First-principles data

Calculations on an intact Si-O bond near the interface of HfO₂/SiO₂ on Si(110) (1.0 Å into the amorphous SiO2 from interface 1, the upper (110) face of Si against SiO2, total charge 0, reaction: among the atoms of Si-O + H2O, a step that breaks O-H and forms O-H, O-Hf and Si-O) with DFT (r2SCAN) (remark: one path at one site in one model; may include a change elsewhere in the stack; not checked against measurements) yield a reaction energy ΔE_r (E_FS − E_IS) of 0.34 eV.

Calculations on a silicon dangling bond backed by two Si and one Ge near the interface of HfO₂/SiO₂ on Si₀.₇₅Ge₀.₂₅(001) biaxially strained to Si (0.4 Å into the Si0.75Ge0.25 from interface 1, the upper (001) face of Si0.75Ge0.25 against SiO2, total charge 0, reaction: Si-H + H′2 → Si-H′ + HH′) with HISS (remark: one path at one site in one model; the same calculation in HSE06 missed its lab check) yield a reaction energy ΔE_r (E_FS − E_IS) of 0.36 eV.